HSE06 run on Al3As4Ga4P3 (space group R3m), neutral P self-interstitial, 42-atom cell, chemical potentials of the pure elements (remark: doubtful: it includes the strain energy of another functional's geometry) finished: energy of formation = 3.24 eV
SevenNet-l3i5 (machine-learned potential) run on ZrTi4VN6 (space group P1), neutral V-on-Ti antisite (site 2 of 4), 36-atom cell, from the pure elements finished: energy of formation = 1.42 eV
r2SCAN+rVV10 run on Co2Fe3Ni3Pd4 (space group Pmm2), neutral Pd-site vacancy (site 2 of 4), 48-atom cell, chemical potentials of the pure elements (remark: doubtful: it includes the strain energy of another functional's geometry) finished: energy of formation = 2.17 eV
HSE06 run on Al2O7Si2 (space group P21/c), neutral Si antisite on the Al site, 44-atom cell, chemical potentials of the pure elements (remark: doubtful: it includes the strain energy of another functional's geometry) finished: energy of formation = 4.67 eV
PET-OMat-S+D3(BJ) (machine-learned potential) run on CaCl3Rb (space group R3c), neutral Ca antisite on the Rb site, 40-atom cell, chemical potentials of the pure elements finished: energy of formation = 0.24 eV
PET-OMat-S (machine-learned potential) run on SnSi4CGe4 (space group I-4m2), neutral Sn interstitial, 50-atom cell, from the pure elements finished: energy of formation = 3.17 eV
r²SCAN run on AlInN6Sc4 (space group P2/m), neutral Sc-site vacancy (site 1 of 2), 24-atom cell, chemical potentials of the pure elements finished: energy of formation = 9.63 eV
r²SCAN run on In3GaP3As (space group Amm2), neutral P vacancy (next to 1 Ga and 3 In), 32-atom cell, from the pure elements finished: energy of formation = 2.83 eV
HSE06 run on BaRhCu2 (space group R3m), neutral Rh vacancy, 32-atom cell, from the pure elements (remark: doubtful: it includes the strain energy of another functional's geometry) finished: energy of formation = 0.73 eV
PET-OMat-S (machine-learned potential) run on Au7Pt (space group Fm-3m), neutral Au-site vacancy (next to 12 Au), Pt-rich case, periodic cell with 32 atoms finished: energy of formation = 0.30 eV
HSE06 run on Hf2TaMoSi2 (space group Pmn21), neutral Hf vacancy (9-fold site), 24-atom cell, from the pure elements (remark: doubtful: it includes the strain energy of another functional's geometry) finished: energy of formation = 5.50 eV
r2SCAN+rVV10 run on AlNiTi2 (space group P4/mmm), neutral H interstitial defect, 32-atom cell, chemical potentials of the pure elements finished: energy of formation = -0.40 eV